We ran DFT-PBEsol on Sr2SnTe3 (space group C2/c) and found that its formation energy is -1.22 eV per atom.

We ran DFT-HSE06 on the (001) facet of HfTaGe (space group P4/nmm, No. 129) (14.8 Å slab) and found that its calculated band gap is 0.00 eV.

We ran DFT (LDA) on Ge4C (space group P-1) and found that its density of states within about 0.4 eV of the Fermi level is 0.067 states/eV per atom.

When CaBiO3 (space group R3) is calculated with DFT-PBEsol, the bulk modulus is 98 GPa.

In the lab, BaMoO3 (Pm-3m) shows a = 4.04 Å (perovskite type). When cubic BaMoO3 is calculated with DFT-r2SCAN, the lattice constant a is 4.038 Å.

When the neutral V(Te) defect (site 1 of 6) in CdHgZnTe3 (space group P3m1, No. 156) (pure-element reservoirs, 36-atom supercell) is calculated with PET-MAD-S 1.6 (machine-learned potential), the formation energy is 2.13 eV.

We ran DFT-HSE06 on Mo2V2S5Te3 (space group P3m1) and found that its density of states within about 0.4 eV of the Fermi level is 0.163 states/eV per atom, its spin polarisation near the Fermi level is 21.71 % and its largest spin moment on one atom is 1.276 μB.

When the neutral V(Te) defect (site 4 of 5) in InSb3SeTe5 (space group R3m, No. 160) (pure-element reservoirs, 40-atom supercell) is calculated with r2SCAN+D3(BJ), the formation energy is 1.57 eV.

When the (11-20) facet of Ti4AuGaC2 (space group P-6m2, No. 187) (6.1 Å slab) is calculated with DFT-HSE06 (remark: doubtful: it includes the strain energy of another functional's geometry), the surface energy is 2.34 J/m².

When the (010) facet of Sc5AlN6 (space group Cmmm, No. 65) (6.6 Å slab) is calculated with DFT-r2SCAN, the ionization potential is 3.34 eV.

When LaScH2I4 (space group C2/m, No. 12) is calculated with HSE06+D3, the mean distance from La to its 3 nearest neighbours is 2.434 Å and the mean distance from Sc to its 3 nearest neighbours is 2.195 Å.

When the (001) surface of La3InSn3 (space group C2/m) (14.7 Å film) is calculated with DFT-PBEsol, the work function is 3.07 eV.